Simulation summary

We ran HSE06 on Nb8Fe (Fmmm) (at 2 GPa) and found that its density of states within about 0.2 eV of the Fermi level is 0.773 states/eV per atom.
When cubic Ti3GaC (Pm-3m, cubic) is calculated with TPSS, the formation energy is -0.69 eV per atom.
We ran PBEsol on tetragonal Hf2IrRhPd2Ga2 (P-4m2, tetragonal) (constrained to the Hf2IrRhCo2Ga2 lattice) and found that its density of states within about 0.2 eV of the Fermi level is 0.548 states/eV per atom.
We ran r²SCAN on trigonal Cd3SSe2 (P3m1, trigonal) and found that its volume is 27.7 Å³ per atom.